Calculated properties

HSE06 gives Hg4Se2STe (Amm2) a ΔH_mix relative to Hg4S3Te (Amm2) and Hg4Se3Te (Amm2) of 4.808 meV/atom.